Simulation summary

[AMSET (on r2SCAN's bands)] Y₃SbO₇ (No. 63), wavelength: 193, thickness: 1000, diameter: 30, bias: 2, gap: HSE06, bands: semilocal: mobility of electrons in the photodiode = 28.9 cm²/(V s), mobility of holes in the photodiode = 6.7 cm²/(V s)